Computed values

We ran PET-OMat-S (machine-learned potential) on the magnesium nickel phosphide MgNi₅P₂ (Immm, no. 71) and found that its volume is 12.4 Å³/atom.
When Zn₂CdHg₂Se₂Te₃ (Cm, no. 8) is calculated with Stillinger-Weber (force field), the volume is 29.2 Å³/atom.
We ran r2SCAN on Al₈As₃PSb₄ (R3̄m, no. 166) and found that its volume is 20.5 Å³/atom.
We ran MACE-MPA-0 (machine-learned potential) on Ba₂HfOS₃ (Immm, no. 71) and found that its volume is 24.4 Å³/atom.
When In2Ga2SSe3 (Pm) is calculated with HSE06+D3(BJ), the volume is 25.0 Å³/atom.
We ran r²SCAN+SOC on LaCu2Au (Cmcm) and found that its volume is 20.2 Å³/atom.
We ran MACE-MPA-0 (machine-learned potential) on the magnesium cobalt rhodium silicide Mg₂CoRhSi (Pmc2₁, no. 26) and found that its volume is 15.1 Å³/atom.
When intermetallic Pd₃Cu₂ (C2/m, no. 12) is calculated with HSE06, the volume is 13.9 Å³/atom.